Computed values

AuBi<sub>3</sub> [P4/mmm] was studied in DFT-PBEsol, where its lattice constant a equals 3.153 Å, its lattice constant c equals 12.13 Å, its density equals 11.35 g/cm³ and its mean distance to the nearest neighbour equals 2.860 Å.
Within DFT-r2SCAN, IrCuAl [P3m1] (at p = 9 GPa) is found to have a density of states within about 0.2 eV of the Fermi level of 0.402 states/eV per atom and a mean Fermi velocity of 6.175 10⁵ m/s.